r²SCAN predicts that a-In-Al-O (In:Al = 2:1) containing an H_i defect (EF = E_CBM, μ = ½E(H2)) (remark: a learned potential made the glass; not checked against measurements) has a standard deviation of the defect formation energy across sites (q = +1) of 0.17 eV and a standard deviation σ of the site-resolved formation energies at charge -1 (hydridic H only at charge -1) of 0.22 eV. r²SCAN predicts that H_int in a-InGaSnZnO, In:Ga:Sn:Zn = 2:1:1:2 (EF = E_CBM, μ = ½E(H2)) (remark: a learned potential made the glass; not checked against measurements; some of its traps are shallow in r2SCAN, and may ionise in a larger cell) has a standard deviation of the defect formation energy across sites (q = -1) of 0.44 eV. r²SCAN gives an O vacancy holding one H in amorphous In-Sn-Zn oxide (In:Sn:Zn = 4:1:1) (Fermi level at the conduction band minimum, against ½O2 and ½H2) (remark: a learned potential made the glass; not checked against measurements) a standard deviation of the defect formation energy across sites (q = +1) of 0.39 eV. HSE06 (relaxed in HSE06) predicts that H_i defect in amorphous In-Al-Zn oxide, cation ratio In:Al:Zn = 3:1:2 (EF = E_CBM, μ = ½E(H2)) (remark: a learned potential made the glass; not checked against measurements; some of its traps are shallow in r2SCAN, and may ionise in a larger cell) has a standard deviation of the defect formation energy across sites (q = -1) of 0.33 eV. HISS gives Cl-doped amorphous Ga-Zn-O (one Cl_O, Ga:Zn = 1:2) (EF at the conduction band edge, referenced to half the total energies of Cl2 and O2) (remark: a learned potential made the glass; not checked against measurements; some of its traps are shallow in r2SCAN, and may ionise in a larger cell) a standard deviation of the defect formation energy across sites (q = -1) of 0.62 eV. HSE06 predicts that O_i defect in amorphous In-Ga-Zn oxide, cation ratio In:Ga:Zn = 10:1:1 (EF = E_CBM, μ = ½E(O2)) (remark: a learned potential made the glass; not checked against measurements, and a related check on crystals missed) has a standard deviation of the defect formation energy across sites (q = 0) of 0.21 eV. HSE06 (relaxed in HSE06) gives H_O (one H on an O site) in amorphous Ga-Sn-Zn oxide with Ga:Sn:Zn = 1:2:4 (EF at the conduction band edge, referenced to half the total energies of O2 and H2) (remark: a learned potential made the glass; not checked against measurements) a standard deviation of the defect formation energy across sites (q = +1) of 0.43 eV. HISS predicts that a-In-Hf-O (In:Hf = 5:1) containing an H_i defect (EF = E_CBM, μ = ½E(H2)) (remark: a learned potential made the glass; not checked against measurements) has a standard deviation of the defect formation energy across sites (q = +1) of 0.21 eV and a standard deviation σ of the site-resolved formation energies at charge -1 (hydridic H only at charge -1) of 0.32 eV. r²SCAN gives the V_O+H complex in a-InSiO with In:Si = 5:1 (EF at the conduction band edge, referenced to half the total energies of O2 and H2) (remark: a learned potential made the glass; not checked against measurements; some of its traps are shallow in r2SCAN, and may ionise in a larger cell; at some sites another trap is over 1 eV lower) a standard deviation of the defect formation energy across sites (q = -1) of 0.68 eV. HISS predicts that the V_O+H complex in a-InLaO with In:La = 5:1 (EF at the conduction band edge, referenced to half the total energies of O2 and H2) (remark: a learned potential made the glass; not checked against measurements; some of its traps are shallow in r2SCAN, and may ionise in a larger cell) has a standard deviation of the defect formation energy across sites (q = -1) of 0.83 eV. HSE06 (relaxed in HSE06) gives an O vacancy in amorphous In-Sc oxide (In:Sc = 5:1) (Fermi level at the conduction band minimum, against ½O2) (remark: a learned potential made the glass; not checked against measurements) a standard deviation of the defect formation energy across sites (q = +2) of 0.72 eV. HSE06 predicts that oxygen vacancy in amorphous In–Ga–Zn–O (In:Ga:Zn = 2:1:3) (EF = E_CBM, μ = ½E(O2)) (remark: a learned potential made the glass; not checked against measurements) has a standard deviation of the defect formation energy across sites (q = +2) of 0.77 eV. HISS gives V_O defect in amorphous In-W oxide, In/W = 5/1 (EF = E_CBM, μ = ½E(O2)) (remark: a learned potential made the glass; not checked against measurements; single trapped electrons weren't searched, and may be lower in hybrids) a standard deviation of the defect formation energy across sites (q = +2) of 0.70 eV. HISS gives Cl-doped amorphous In-Zn-O (one Cl_O, In:Zn = 1:5) (EF at the conduction band edge, referenced to half the total energies of Cl2 and O2) (remark: a learned potential made the glass; not checked against measurements; some sites trap no further electrons) a standard deviation of the defect formation energy across sites (q = +1) of 0.39 eV. r²SCAN predicts that F on O's site in amorphous In-Ga-Zn oxide (In:Ga:Zn = 1:3:6) (Fermi level at the conduction band minimum, against ½F2 and ½O2) (remark: a learned potential made the glass; not checked against measurements) has a standard deviation of the defect formation energy across sites (q = +1) of 0.28 eV. HSE06 gives H_i defect in amorphous In-Mg-Zn oxide, cation ratio In:Mg:Zn = 3:1:2 (EF = E_CBM, μ = ½E(H2)) (remark: a learned potential made the glass; not checked against measurements; some of its traps are shallow in r2SCAN, and may ionise in a larger cell) a standard deviation of the defect formation energy across sites (q = -1) of 0.42 eV.